{"formula": "Ta2WSi3C6", "sg": "#156", "xc": "LAK", "ΔE_f [eV atom⁻¹]": 0.00}
{"formula": "SbSe2", "sg": "#12", "xc": "r2SCAN+D3(BJ)", "ΔE_f [eV atom⁻¹]": -0.24}
{"formula": "Hf3Cr2C2N3", "sg": "I4mm", "xc": "MS1", "remark": "doubtful: it includes the strain energy of another functional's geometry", "ΔE_f [eV atom⁻¹]": -0.98}
{"formula": "NbVPd10", "sg": "#12", "xc": "PET-OMat-S (machine-learned potential)", "ΔE_f [eV atom⁻¹]": -0.29}
{"formula": "magnesium gallium sulfide (MgGa2S4)", "sg": "#160", "xc": "r2SCAN", "ΔE_f [eV atom⁻¹]": -0.97}
{"formula": "LuAl2GaN4", "sg": "#65", "xc": "PBEsol", "ΔE_f [eV atom⁻¹]": -1.04}
{"formula": "NbPt", "sg": "Pnma", "xc": "PBEsol", "ΔE_f [eV atom⁻¹]": -0.57}
{"formula": "Cs3RbOI2", "sg": "#71", "xc": "HSE06", "ΔE_f [eV atom⁻¹]": -1.43}
{"formula": "Zr3Ir2PdGaAl2", "sg": "Amm2", "xc": "LDA", "remark": "doubtful: it includes the strain energy of another functional's geometry", "ΔE_f [eV atom⁻¹]": -0.90}
{"formula": "Y3Tl", "sg": "#221", "xc": "LDA", "ΔE_f [eV atom⁻¹]": -0.29}
{"formula": "Sc2Pd6B", "sg": "Fm-3m", "xc": "PET-MAD-S 1.6 (machine-learned potential)", "ΔE_f [eV atom⁻¹]": -0.81}
{"formula": "Ge4Se3Te", "case": "sheet", "xc": "HSE06", "remark": "doubtful: it includes the strain energy of another functional's geometry", "ΔE_f [eV atom⁻¹]": -0.10}
{"formula": "BaCuTe2", "sg": "P4/nmm", "xc": "HSE06", "remark": "doubtful: it includes the strain energy of another functional's geometry", "ΔE_f [eV atom⁻¹]": -1.08}
{"formula": "HfPd2Cu", "sg": "P4/mmm", "xc": "TPSS", "remark": "doubtful: it includes the strain energy of another functional's geometry", "ΔE_f [eV atom⁻¹]": -0.56}
{"formula": "Sc2Ge2S7", "sg": "#12", "xc": "PBEsol", "ΔE_f [eV atom⁻¹]": -0.89}
{"formula": "MgLa2ZrO6", "sg": "#148", "xc": "BLYP", "remark": "doubtful: it includes the strain energy of another functional's geometry", "ΔE_f [eV atom⁻¹]": -3.45}
{"formula": "CdGa4As4Se", "sg": "#160", "xc": "PBEsol", "ΔE_f [eV atom⁻¹]": -0.34}
{"formula": "Pt2NiAuAl6", "sg": "#156", "xc": "vdW-DF2", "remark": "doubtful: it includes the strain energy of another functional's geometry", "ΔE_f [eV atom⁻¹]": -0.67}
{"formula": "CrB-type YGe", "sg": "Cmcm", "xc": "vdW-DF3-opt1", "ΔE_f [eV atom⁻¹]": -0.97}
{"formula": "Y5Mn3Sb8", "sg": "R-3m", "xc": "PBEsol", "ΔE_f [eV atom⁻¹]": -0.52}
{"formula": "VNiAs", "sg": "#62", "xc": "optB88-vdW", "remark": "doubtful: it includes the strain energy of another functional's geometry", "ΔE_f [eV atom⁻¹]": -0.34}
{"formula": "C2N2O3", "sg": "#62", "xc": "rVV10", "ΔE_f [eV atom⁻¹]": 0.38}
{"formula": "WMoRu2", "sg": "#123", "xc": "LDA", "ΔE_f [eV atom⁻¹]": 0.06}
{"formula": "C28Cl14O6", "sg": "#14", "xc": "rVV10", "ΔE_f [eV atom⁻¹]": -0.27}